reaction Ru(C2H5)Cp(CO)2* → Ru(C2H5)Cp(CO)* + CO* on Ru(10-15) precovered with 1.8 (Cp) per nm², lateral cell area: 1.69 nm² by optB88-vdW//rev-vdW-DF2 (remark: the same calculation in rev-vdW-DF2 missed its lab check on clean surfaces' barriers) => intrinsic activation energy of the surface step, from the adsorbed reactant 0.04 eV, transition-state energy referenced to the vapor-phase reactant -3.15 eV